First-principles data

Formula & Symmetry & Method & Cell volume per atom [Å³ per atom] \\
\hline
tetragonal H4 Mn1 Ti1 & P4/mmm & GGA-PBEsol & 6.2 \\
tetragonal Co2 Mg1 Sn1 & I4/mmm & r²SCAN & 14.3 \\